Simulation summary

near-interfacial V_O (S added) in Si₄O₅N₂/Si(001), 0.3 Å into the a-Si₄O₅N₂ from interface 1 | r²SCAN (remark: one site in one model; not checked against measurements) | passivation reaction energy (negative if exothermic) exchanging atoms with orthorhombic S8 (Fermi level at mid-gap of Si) -0.99 eV | passivation reaction energy (negative if exothermic) from H2S, releasing H2 (Fermi level at mid-gap of Si) -0.71 eV